C_i near the SiO₂/4H-SiC(11-20) interface (1.3 Å into the amorphous SiO2 from interface 2, bonded to 1 C + 1 H + 1 O + 1 Si at charge +2, bonded to 1 O + 2 Si at charge -2) was studied in DFT-HSE06 (remark: one site in one model; shallow levels aren't counted; the defect moves or rebonds away from this site), where its stable charge with the Fermi level at the VBM of 4H-SiC equals 2 e and its stable charge with the Fermi level at the CBM of 4H-SiC equals 0.00 e.

Within DFT-HSE06, the complex formed by a substitutional Ga dopant and a substitutional C dopant in diamond-cubic Ge [Fd-3m, No. 227] (ground-state configuration in each charge state) is found to have a change in formation energy at a hydrostatic volume change of -1.5% (charge -1, Fermi level at the valence band top) of -191 meV, a change in formation energy at a hydrostatic volume change of +1.5% (charge -1, Fermi level at the valence band top) of 182 meV, a change in formation energy at -2% biaxial strain in the (001) plane in the most favourable orientation (charge -1, Fermi level at the valence band top) of -443 meV, a change in formation energy at +2% biaxial strain in the (001) plane in the most favourable orientation (charge -1, Fermi level at the valence band top) of 128 meV, a change in formation energy at -1% strain under uniaxial stress along [110] in the most favourable orientation (charge -1, Fermi level at the valence band top) of -151 meV and a change in formation energy at +1% strain under uniaxial stress along [110] in the most favourable orientation (charge -1, Fermi level at the valence band top) of 32 meV.

Within HSE06 + one-dimensional multiphonon theory, Hg on Ti's site in tetragonal SrTiO3 [I4/mcm] (net spin 0 μB at charge +2 and 1 μB at charge +1) (remark: one charge is never the lowest (negative U); depends on the cell's size; may include a distortion of the host itself; other routes probably dominate; such values missed their lab check badly, and real capture can be far faster) is found to have a direct multiphonon capture cross-section at 300 K (electron capture at charge +2) of 3.2e-17 cm², a direct multiphonon capture cross-section at 150 K (electron capture at charge +2) of 2.7e-17 cm², a direct multiphonon capture cross-section at 450 K (electron capture at charge +2) of 4.8e-17 cm², a direct multiphonon capture coefficient at 300 K (electron capture at charge +2) of 3.7e-10 cm³/s, an activation energy of the capture cross-section near 300 K (electron capture at charge +2) of 0.02 eV and a direct multiphonon capture cross-section at 300 K (hole capture at charge +1) of 1e-17 cm².

A C atom (bonded to H, O and 2 C) of intact adsorbed AlMe2(OiPr) on hydroxylated monoclinic ZrO₂(-111) surface (4.5 bridging OH/nm²) (surface concentration Γ = 0.75 nm⁻²) was studied in r²SCAN ΔSCF on r²SCAN+rVV10 geometries (remark: its lab check passed, but had no case like this; a bond of the surface opens), where its core-level C 1s binding energy (from the vacuum level of the adsorbate-free surface, calibrated to one measured line) equals 290.98 eV.

Within ωB97X-D3(BJ), the complex of Hf(CH₃)₃F with Al(CH₃)₂F formed when Hf(CH₃)₂F₂ and Al(CH₃)₃ exchange ligands in the gas phase (S = 0) is found to have a Al-F distance (bond that the reaction forms) of 1.82 Å and a Al-F Mayer bond order (bond that the reaction forms) of 0.58.

Within r²SCAN ΔSCF on r²SCAN+rVV10 geometries, an N atom (in C12H29N3Ta; bonded to C and Ta) of the adsorbed product of the step O-H* + Ta(NtBu)(NEt2)3 → O-Ta(NtBu)(NEt2)2* + HNEt2 on hydroxylated α-Al₂O₃(0001) surface with 15.3 bridging OH groups per nm² (surface concentration Γ = 0.73 nm⁻²) (remark: its lab check passed, but had no case like this; the product may have lower forms) is found to have a core-level N 1s binding energy (from the vacuum level of the adsorbate-free surface, calibrated to one measured line) of 400.32 eV.

Within HSE06+D3(BJ), an O vacancy with 2 N in place of 2 O beside it near the interface of amorphous HfO2 on monolayer WSe2 (2.0 Å into the a-HfO₂ from interface 1) (remark: one site in one model; the defect moves or rebonds away from this site; includes a wider rearrangement of the stack; a lower structure may be missing; not checked against measurements) is found to have a passivation reaction energy (negative if exothermic) exchanging atoms with N2 molecules and O2 molecules (Fermi level at mid-gap of monolayer WSe2) of 7.35 eV.

Within r²SCAN+rVV10, an unsupported (101) nanosheet comprising 8 cationic layers of orthorhombic Pca21-HfO₂ (P_s along c, 1 × (OH⁻ on the + face, H⁺ on the − face) adsorbed per cell of area 36 Å²) (remark: not checked against measurements; the bare film is only metastable; sensitive to the arrangement of H) is found to have a change in ionisation energy from the bare film (from the bulk band edge, mean of both faces) of -0.52 eV.

Within harmonic transition-state theory on r²SCAN+rVV10//rev-vdW-DF2, the reaction Ru(tmm)(CO)3* → Ru(CO)3* + tmm* on Al-terminated RuAl(100) precovered with 5.0 C2H5 per nm² (1.61 nm² cell, tmm: trimethylenemethane) (remark: the same calculation in rev-vdW-DF2 missed its lab check on clean surfaces' barriers; DFT didn't follow the whole path; may be too fast, as any rise to the separated fragments isn't counted) is found to have a log10 of the forward rate constant in s⁻¹ (200 °C) of -6.9, a log10 of the forward rate constant in s⁻¹ (300 °C) of -3.9, a log10 of the forward rate constant in s⁻¹ (400 °C) of -1.8 and a log10 of the reaction probability per collision from the gas (300 °C, if the layer doesn't block it) of -17.7.

Within r²SCAN+rVV10, the reaction Si-O + H2 → Si-H + H-O of one molecule with one Si-O bond in compacted amorphous SiO₂ (at the TS for cleavage of one typical Si–O bond (length 1.63 Å, Si–O–Si angle 131°, Si center bound to 4 O, departing O to 2 Si)) (remark: the glass is a bond-switching model; a higher saddle may lie on the way) is found to have a Bader charge of the attacked Si of 3.21 e, a Bader charge of the leaving O of -1.55 e, a Bader charge of the molecule's attacking H of -0.61 e and a Bader charge of the transferred H of 0.59 e.

Within G0W0@ωB97X-D3(BJ)//ωB97X-D3(BJ), gaseous Rh(iPr-amd)(CO) (name: carbonyl(N,N'-diisopropylacetamidinato)rhodium) (remark: not checked against measurements) is found to have a binding energy of occupied level 7 (counted from the highest, with levels of like energy grouped) of 11.2 eV, a binding energy of occupied level 8 (counted from the highest, with levels of like energy grouped) of 11.6 eV, a binding energy of occupied level 9 (counted from the highest, with levels of like energy grouped) of 12.3 eV, a binding energy of occupied level 10 (counted from the highest, with levels of like energy grouped) of 12.5 eV, a binding energy of occupied level 11 (counted from the highest, with levels of like energy grouped) of 12.8 eV and a binding energy of occupied level 12 (counted from the highest, with levels of like energy grouped) of 12.9 eV.

an adsorbed Mg monomer on TiN(111) precovered with one monolayer of O in the positions of the next N atoms was studied in RPBE (remark: the same calculation in r2SCAN+rVV10 missed its lab check on metal adatoms; an idealized termination), where its adsorption energy from the free atom (negative if bound) equals -2.040 eV.

Within PW6B95-D3(BJ)//ωB97X-D3(BJ), the gas-phase addition MoO2Br2 + SiH3N(CH3)2 → MoO(N(CH3)2)(SiH3O)Br2 (remark: not checked against measurements) is found to have an activation enthalpy at 298 K (from separated reactants, singlet path) of 8.4 kJ/mol.

Ge-site Mo in tetragonal GeO₂ (overall spin moment 2 μB when the defect charge is 0, 3 μB when it is -1) was studied in DFT-HSE06 (remark: such values missed their lab check), where its emission width at 0 K (hole capture at charge -1) equals 0.63 eV.

Within transition-state theory on r²SCAN+rVV10, the reaction AsH2* → AsH* + H* (decomposition of an adsorbed fragment; the group's H moves to a surface As atom that is three or more bonds from its site) at two bonded surface atoms (Al-AsH2 and As-H) on otherwise uncovered (110) surface of AlAs (1.36 nm² supercell) (remark: this method missed its lab check on barriers; a lower path may exist) is found to have a log10 of the rate constant of crossing the barrier in s⁻¹ (400 °C) of 1.9, a log10 of the rate constant of crossing the barrier in s⁻¹ (550 °C) of 3.8 and a log10 of the rate constant of crossing the barrier in s⁻¹ (700 °C) of 5.1.

C on N's site next to interstitial H in h-BN [P63/mmc] (at the measured lattice, charge -1, spin 1/2, about C3v symmetry, nucleus: H with 1 C at 1.29 Å, part of the defect and with the most spin) was studied in DFT-HSE06 (remark: this charge is never the stable one), where its isotropic ¹H hyperfine coupling a equals 230 MHz, its axial ¹H hyperfine coupling b (A∥ = a + 2b) equals 20.9 MHz, its net spin on the atom (in its Voronoi cell) equals 0.189 electrons, its net s spin on the atom (in its PAW sphere) equals 0.060 electrons and its net p spin on the atom (in its PAW sphere) equals 0.011 electrons.

Within rev-vdW-DF2, Al(iPr-amd)(C₂H₅)₂* → Al(C₂H₅)₂* + iPr-amd* on Al-terminated NiAl(100) (iPr-amd: N,N'-diisopropylacetamidinate) (remark: this method missed its lab check) is found to have an energy of the transition state relative to the gas-phase reactant of -1.71 eV.

the reaction Ru(C2H5)Cp(CO)2* → Ru(C2H4)Cp(CO)2* + H* on Ru(0001) precovered with 10.1 O per nm² (supercell area of 1.59 nm²) was studied in rev-vdW-DF2 (remark: this method missed its lab check on clean surfaces' barriers), where its activation barrier from the adsorbed reactant equals 0.83 eV.

Cd on Ga's site in β-Ga2O3 [C2/m] (octahedral Ga site, charge -1, no free-carrier scattering, 1e20 defects/cm³) was studied in r²SCAN + T-matrix and Boltzmann transport (remark: this method missed its lab check on dopants that give free carriers; the defect's scattering is probably a little low; the longest shear waves are probably too slow), where its mean phonon-defect scattering rate (1 THz) equals 0.27 ns⁻¹.

the reaction Rh(MeCp)* → Rh* + (MeCp)* on Rh(100) was studied in harmonic transition-state theory on RPBE//rev-vdW-DF2, where its log10 of the backward rate constant in s⁻¹ (300 °C, per site at unit coverages) equals 8.5.

zinc-blende SiC (3C, F-43m) containing 7.6×10²⁰ Be atoms/cm³ in place of 1.56% of the Si atoms (without spin-orbit coupling, r2SCAN cell size and shape kept as before doping, periodically spaced neutral dopants, local point group 3m) was studied in TASK on r²SCAN geometries (remark: not checked against measurements; another form is close in energy, and other methods may prefer it; its carriers are neither clearly free nor bound), where its shift on doping of the lowest level into which the conduction band edge splits (minority spin) equals 0.048 eV, its spectral weight of the lowest level into which the conduction band edge splits (minority spin) equals 33 %, its shift on doping of the second-lowest level into which the conduction band edge splits (minority spin) equals 0.090 eV and its spectral weight of the second-lowest level into which the conduction band edge splits (minority spin) equals 66 %.

Al-site Fe in wurtzite AlN [P6₃mc, No. 186] (overall spin moment 5 μB when the defect charge is 0, 4 μB when it is -1) was studied in DFT-r2SCAN (remark: such values missed their lab check), where its relaxation energy (charge 0, from the geometry of charge -1) equals 0.63 eV, its Huang Rhys factor (charge 0, from the geometry of charge -1) equals 7.0, its effective phonon energy (charge 0, along the 0/-1 configuration coordinate) equals 82 meV, its relaxation energy (charge -1, from the geometry of charge 0) equals 0.62 eV, its Huang Rhys factor (charge -1, from the geometry of charge 0) equals 7.1 and its effective phonon energy (charge -1, along the 0/-1 configuration coordinate) equals 78 meV.

the reaction C6H6* → cyclo[CCHCHCHCHCH]* + H* on Ru/Si-terminated CsCl-type RuSi(110) precovered with 14.4 Si per nm² (0.97 nm² cell) was studied in harmonic transition-state theory on rev-vdW-DF2 (remark: this method missed its lab check on clean surfaces' barriers), where its log10 of the forward rate constant in s⁻¹ (200 °C) equals -0.8, its log10 of the forward rate constant in s⁻¹ (300 °C) equals 1.4, its log10 of the forward rate constant in s⁻¹ (400 °C) equals 3.0 and its log10 of the reaction probability per collision from the gas (300 °C) equals -9.5.

oxidation of the Si-C bond of Si(OH)F₂-CH₃ (model cluster, low-k organosilicate) by aqueous PAA (reactants plus 3 explicit H2O, etchant conc. 1 M, multistep oxidative route) was studied in ωB97M-V/C-PCM//B3LYP-D4 (remark: this method missed its lab check), where its Gibbs energy of the reactant complex relative to the separated reactants (25 °C) equals 25.6 kJ/mol, its Gibbs energy of the first transition state relative to the separated reactants (2 Si-O bonds form and 3 H transfers, 25 °C) equals 105.0 kJ/mol, its Gibbs energy of the intermediate relative to the separated reactants (adduct, 25 °C) equals 60.0 kJ/mol and its Gibbs energy of the product complex relative to the separated reactants (25 °C) equals -311.8 kJ/mol.

An O atom (bonded to 1 In and 3 Zn; 3.88 Å from the defect) at interstitial H (charge -1; as a hydroxyl; nearest metals Zn at 2.6 Å, Zn at 2.6 Å, In at 2.7 Å, In at 2.7 Å and Zn at 3.0 Å) in amorphous In-Zn-O with In:Zn = 1:1 was studied in HSE06 on r²SCAN geometries (remark: such values missed their lab check; a learned potential made the glass; it may ionize in a larger cell; metals trap two of the electrons, and in HSE06 such forms are almost never as stable as charge +1; includes a lasting rearrangement of the glass), where its quadrupole coupling C_Q of ¹⁷O equals -1.77 MHz.

Within r²SCAN ΔSCF on HSE06 geometries, a Si atom (bonded to 1 F at 1.57 Å and 3 O at 1.58 to 1.61 Å; bonded to the added F; 4.3 Å into the amorphous SiO2 from the interface) at a Si dangling bond (backed by three O) with added F (charge 0; 4.6 Å into the amorphous SiO2 from the interface) in a stack of SiO₂/Si(110) stack (remark: atoms' shifts narrowly missed their lab check; one small model of the interface; the frozen core made Si's shifts 12% too large in test molecules; includes this model's interface dipole) is found to have a core-level Si 2p binding-energy shift (relative to the mean line inside the Si without the defect) of 4.13 eV.

Within DFT-r2SCAN, vacancy-assisted Zn migration in MoN [Pnma, No. 62] (Mo-site substitution plus Mo vacancy, b < c < a cell convention) (remark: not checked against measurements; the perfect host can distort, which makes this less sure; a structure wasn't relaxed in its final electronic state; activation energies built on it missed their lab check) is found to have a migration barrier (along [010]) of 2.95 eV, a upper bound on the migration barrier (within the (100) plane) of 3.03 eV, a upper bound on the migration barrier (in all three dimensions) of 3.53 eV and a top of the highest hop in which the guest moves (above the lowest guest-vacancy pair) of 0.19 eV.

An F atom (bonded to W, and to Ta of the surface; F-W 2.10 Å, F-surface Ta 2.13 Å; one of 4 alike) of intact adsorbed WF6 on bare, distorted (100) surface of cubic TaN (surface concentration Γ = 0.65 nm⁻²) was studied in RPBE ΔSCF on r²SCAN+rVV10 geometries (remark: its lab check passed, but had no case like this; the thin slab distorts; the surface is metastable, as it has a lower form; a lower magnetic state wasn't used; the slab is probably too thin, so it may be 0.4 eV off; a bond of the surface opens), where its core-level F 1s binding energy (from the Fermi level, calibrated to one measured line) equals 685.23 eV.

a bilayer of HfSSe (S-Hf-Se from the bottom) in AbC AbC stacking (bottom-up stacking notation, uppercase anions) was studied in optB86b-vdW (remark: not checked against measurements; sensitive to the choice of valence shells), where its interlayer spacing between the facing atomic planes equals 2.997 Å.

Within ωB97M-V/SMD//B3LYP-D4, the aqueous cleavage of the Ti-N bond of Ti(OOH)(OH)2-NHTi(OH)3 (a cluster model of titanium nitride in peroxide) by OH⁻ (hydrolysis reaction, 3 additional explicit waters, etchant concentration 1 mol/L) (remark: this method missed its lab check; the change with temperature is unreliable; the metal has fewer neighbors than in many solids, so may react far more easily than its film; the metal may hold too few waters; ωB97M-V's barriers on metals are below measured ones; forms with a further bridge, which can be much lower, were left out) is found to have a Gibbs energy barrier at 80 °C (largest rise from the reactants or any minimum reached first) of 23.2 kJ/mol and a log10 of the Eyring rate per bond in s⁻¹ (80 °C, 1 mol/L of etchant) of 9.4.

the scission by aqueous OH⁻ of the W–N bond in a WO₂(OH)-NHWO₂OH cluster modeling the oxidized surface of tungsten nitride (hydrolysis reaction, 3 additional explicit waters, etchant concentration 1 mol/L) was studied in PBE0-D3(BJ)/SMD//B3LYP-D4 (remark: this method missed its lab check; includes the metal's uptake of water; the metal may hold too few waters; forms with a further bridge, which can be much lower, were left out), where its Gibbs energy of the reactant complex relative to the separated reactants (25 °C) equals -109.2 kJ/mol, its Gibbs energy of the transition state relative to the separated reactants (W-N breaks, 25 °C) equals -100.9 kJ/mol and its Gibbs energy of the product complex relative to the separated reactants (25 °C) equals -173.8 kJ/mol.

Within rev-vdW-DF2//r²SCAN+rVV10, the reaction Sb(CH3)3(g) → Sb(CH3)2* + CH3* (dissociative adsorption; Sb(CH3)2 goes to the Si rest atom and CH3 to the Si adatom) at an adatom and the nearest rest atom (bare Si and bare Si) on clean Si(111)-(2×2) with adatoms (1.54 nm² supercell) (remark: r2SCAN+rVV10 missed its lab check on barriers; a spin crossing wasn't calculated; the path was followed in a higher electronic state; the surface has already gained unpaired spins) is found to have an activation barrier (from the adsorbed state) of 0.79 eV.